Computed values

According to PBE0-D3(BJ)/SMD//B3LYP-D4, the aqueous cleavage of the B-N bond of B(OH)2-NHBH2 (a cluster model of boron nitride) by water (model with 3 extra explicit waters, reacting associatively in pure water) (remark: this method missed its lab check) has a Gibbs free energy of the reactant complex relative to the separated reactants at 25 °C of 14.7 kJ/mol, a relative Gibbs energy of TS1 (B-O formation, 25 °C, separated reactants taken as zero) of 51.0 kJ/mol, a Gibbs free energy change for forming the intermediate adduct from the separated reactants at 25 °C of 41.2 kJ/mol, a ΔG_TS2 (B-N breaking + 4 H transfers, T = 25 °C, relative to the free reactants) of 99.0 kJ/mol and a relative Gibbs energy of the post-reaction complex (25 °C, separated reactants as zero) of -17.8 kJ/mol.
At the r²SCAN level, a free-standing 0.55 nm diameter [110] nanowire of CoSi (P213) (14 atoms per repeat, as Co7Si7) shows a bond deficit of the ideal cut normalised to the bulk bond count (r_cut = 2.75 Å) of 43 % and a fraction of atoms with CN < CN_bulk in the ideal bulk-truncated structure of 100 %.
According to r2SCAN-D4/SMD//B3LYP-D4, the aqueous cleavage of the Ga-O bond of Ga(OH)2(H2O)-OGa(OH)2(H2O) (a cluster model of Ga2O3) by H3PO4 (3 further explicit waters, etchant at 1 mol/L, an alternative to the lowest path found, a path on which the metal first binds the new group) (remark: this method missed its lab check; the metal has fewer neighbors than in many solids, so may react far more easily than its film; the metal may hold too few waters; ωB97M-V's barriers on metals are below measured ones; forms with a further bridge, which can be much lower, were left out) has a Gibbs energy of activation at 25 °C taken as the largest increase from the reactants or any preceding minimum of 30.2 kJ/mol.
According to RPBE//rev-vdW-DF2, the reaction Mo((CH3)3CN)(N(CH3)2)* → Mo(N(CH3)2)* + (CH3)3CN* on Mo(110) (remark: no saddle was found on the path) has an Ea along the proposed path (from the adsorbed reactant) of 0.11 eV.
According to r²SCAN, the γ-line for a rigid shift of 1/2[1-11] on the (110) plane of RuAl (#221) (in-plane biaxial strain of −2% (negative = compressive)) has a length of the slip vector, b of 2.532 angstrom.
At the LDA level, wurtzite ZnO with Mg on 50% of the cation sites ((0001) film at -2% biaxial strain, one quasi-random Zn24Mg24O48 cell) (remark: not checked against measurements) shows a squared thickness-mode coupling factor k_t² of 8.8 %.
At the r2SCAN-D4//ωB97X-D3(BJ) level, the process SiF3(OCH2CF3)(g) + e⁻ → SiF2(OCH2CF3)⁺(g, rearranged) + F(g) + 2e⁻ (remark: not checked against measurements) shows a thermochemical reaction threshold ΔE(0 K) of 13.42 eV.
According to r2SCAN+rVV10//rev-vdW-DF2, Al(CH3)Cl2(a) → Al(CH3)Cl(a) + Cl(a) on the Ni(111) facet (remark: the same calculation in rev-vdW-DF2 missed its lab check; a bond is so stretched that an adsorbate may be little more than its pieces) has an activation energy from the adsorbed reactant of 0.07 eV.
According to ωB97M-V/SMD//B3LYP-D4, the aqueous oxidation of the Si-Si bond of Si(SiH3)(OH)2-SiH3 (a cluster model of silicon) by peracetic acid with HF (stepwise oxidation mechanism, with 3 additional explicit waters, etchant as a preformed complex at 1 M) (remark: this method missed its lab check) has a Gibbs energy of activation at 25 °C taken as the largest increase from the reactants or any preceding minimum of 79.2 kJ/mol and a log10 of the pseudo-first-order Eyring rate constant per bond in s⁻¹ at 25 °C and 1 mol/L preassociated etchant of -1.1.
At the ωB97X-D3(BJ) level, gaseous TaCl5(NH3) (name: amminepentachlorotantalum) shows a Hirshfeld charge q(Ta) of 0.56 e, a least positive Hirshfeld partial charge among the chlorine atoms of -0.18 e, a Hirshfeld charge of the most positive chlorine atom of -0.10 e and a Hirshfeld charge on the NH3 ligand of 0.27 e.
According to HSE06 (partly with r2SCAN force constants) + T-matrix and Boltzmann transport, Sb on Ga's site in zinc-blende GaAs (F-43m) (neutral) (remark: the same calculation in r2SCAN missed its lab check; rough, as its electronic state depends on the k-points; the force constants are rough) has a κL at 300 K with 1 × 10¹⁷ defects/cm³ of 45.7 W m-1 K-1, a phononic thermal conductivity at 300 K with 1 × 10¹⁸ defects per cubic centimeter of 42.5 W m-1 K-1, a kL (300 K, defect conc. 1e19 cm⁻³) of 31.8 W m-1 K-1, a lattice thermal conductivity at 300 K for a defect concentration of 1 × 10²⁰ cm⁻³ of 16.4 W m-1 K-1 and a lattice thermal conductivity κL (300 K, 1e21 defects/cm³) of 5.08 W m-1 K-1.
At the r²SCAN level, BaCd2 (Imma) (r2SCAN structure, axes a < b < c) shows a vF (Fermi-surface average) of 5.05 ×10⁵ m/s.
At the LAK on r2SCAN geometries level, a Ga atom (bonded to 4 O; 3.66 Å from the defect) at an O vacancy holding one H (charge -1; as H on metal; the missing O was bonded to 3 Ga; nearest metals Ga at 1.5 Å, Ga at 1.7 Å, Ga at 2.2 Å, Ga at 2.9 Å and Ga at 3.4 Å) in amorphous Ga2O3 (remark: such values missed their lab check; a learned potential made the glass; metals trap two of the electrons, and in HSE06 such forms are almost never as stable as charge +1; includes a lasting rearrangement of the glass) shows a ⁷¹Ga quadrupolar coupling constant C_Q of -11.5 MHz.
At the r²SCAN level, orthorhombic Pca2₁ Hf0.5Zr0.5O2 ((011) film, -1% biaxial strain, one Hf16Zr16O64 SQS) (remark: not checked against measurements) shows an εr^S (static, mean) of 22.9, a low-frequency dielectric constant along the growth direction at constant strain of 24.7, a mean high-frequency relative permittivity of 4.88, an ε11^S (static, a = long axis) of 19.8, a static dielectric constant along b at fixed strain of 25.1 and a static dielectric tensor component ε33 at fixed strain, with 3 along the polar axis c of 23.7.
At the r²SCAN level, a Sn-for-Si substitution in FeSi-type RuSi shows a QTAIM charge of the Sn atom with the defect in the 0 charge state of 0.70 e.
According to r2SCAN+rVV10, a polar o-phase (Pca21) HfO2 (111) film with 2 layers of metal ions and vacuum on both sides (polar along c, unpassivated, lateral cell optimized, areas and face polarities as cut) (remark: not checked against measurements; the film left that phase as it relaxed, and what it became depends on the search) has a bond length averaged over cation layer 1 counting inward from the face toward which the polarization points of 2.124 angstrom and a bond length averaged over cation layer 2 counting inward from the face toward which the polarization points of 2.125 angstrom.